| Formula | Case | Functional | Remark | E(0/-1) − E_V, with E_V of GaN [eV] |
|---|---|---|---|---|
| Si₂=N• dangling bond with added F near the polar-face Si3N4/GaN interface | GaN(000-1)/a-Si3N4, N face, interface 2, distance 1.8 Å into a-Si3N4 | TASK | one site in one model; one charge is only metastable; the glass itself may hold the carrier; a lower structure may be missing; the passivant doesn't stay bonded at the defect; the defect moves or rebonds away from this site; a nearby site is lower; a lower state of another sort isn't counted; the same calculation in HSE06 missed its lab check | -0.34 |